DFT results

LuMn4Si3 (space group Cmcm) by r2SCAN -> ρ 7.14 g/cm^3, energy relative to competing phases 93 meV atom⁻¹, E_coh 4.33 eV per atom, density of states at the Fermi level 0.47 per eV per atom
AlCo₇ (space group Im-3m, No. 229) by r2SCAN -> bulk elastic modulus 194 GPa